First-principles data

* delta-titanium hydride: r2SCAN DOS near E_F (about ±0.2 eV) 0.556 states/eV per atom, Fermi velocity averaged over the Fermi surface 1.972 10⁵ m/s
* NaInO2 (R-3m), +3.6% biaxial strain in the (0001) plane: PBEsol elastic tensor component C33 117.5 GPa, elastic tensor component C44 41.94 GPa, ΔE vs. the undeformed cell 24.57 meV atom⁻¹, average in-plane stress (tensile positive) 8.652 GPa, ν_VRH 0.234, speed of sound (longitudinal, polycrystalline) 5.200 km/s
* Ti-W-Mo-Al compound TiWMoAl (No. 216): PET-OMAD-S (machine-learned potential) volume per atom 15.3 Å^3/atom
* ordered BeSe0.5S0.5 (No. 115): PET-MAD-S 1.6+D3(BJ) (machine-learned potential) average lattice thermal conductivity at room temperature 89.31 W/(m K), lattice thermal conductivity κ_⊥ (normal to c) at room temperature 97.43 W/(m K), c-axis component of the lattice thermal conductivity tensor at room temperature 73.08 W/(m K), average κ_L at room temperature (isotopically pure) 123.5 W/(m K)
* Janus SSeSn, +3% biaxial strain in the (0001) plane, other dimensions held: PBE+D3(BJ) wavenumber of the lowest-lying optical phonon at the Brillouin zone centre (negative if imaginary) 137.2 1/cm
* Ta-Mo compound TaMo2 (No. 164), on the lattice of WMo2: PBEsol ρλ perpendicular to the c-axis 7.311 10⁻¹⁶ Ω m², out-of-plane (c-axis) ρλ product 6.651 10⁻¹⁶ Ω m²
* lanthanum scandium nitride La3ScN (No. 221): PBEsol DOS near E_F (about ±0.2 eV) 1.071 states/eV per atom, polycrystalline shear modulus in the Voigt-Reuss-Hill approximation 34.49 GPa, isotropic Young's modulus in the Voigt–Reuss–Hill (VRH) scheme 87.06 GPa, elastic tensor component C11 105.6 GPa, elastic tensor component C12 38.63 GPa, elastic tensor component C44 35.17 GPa
* ordered Ta0.5Nb0.5C (No. 123): r2SCAN formation energy from the elements -0.72 eV/atom
* ordered SnTe0.75Se0.25 (No. 221): PBEsol volume per atom 29.8 Å^3/atom
* tetragonal diplatinum silicide: PBEsol lattice parameter along the a axis 3.930 Å, lattice parameter c 5.943 Å, crystallographic density D_x 15.13 g/cm3, average nearest-neighbour interatomic distance 2.464 Å; vs expt.: a = 3.93, c = 5.92 Å (ZrH2 type), density = 15.196 g/cm³ (α, ZrH2 type, at 34 at.% Si, X-ray density)
* magnesium silicide (No. 225), -1.5% uniaxial strain along [110]: PBEsol on HSE06 bands with spin–orbit coupling (remark: doubtful) average μ_h normal to the stress axis at room temperature 120.1 cm2/V·s; vs expt.: unstrained Mg2Si (antifluorite, Fm-3m): hole mobility = 70 cm²/(V s) (298 K)
* cubic barium fluoride (No. 225): PBEsol+D3 wavenumber of the lowest-lying optical phonon at the Brillouin zone centre (negative if imaginary) 195.1 1/cm